Lu4Zr3TiO14 [R-3m] was studied in HSE06, where its median optical transition energy equals 9.899 eV. Within PBEsol, BaAlGaB2O7 [R3] is found to have a median optical transition energy of 10.91 eV and a formation energy referenced to the R32 phases of BaGa2B2O7 and BaAl2B2O7 of -2.308 meV per atom.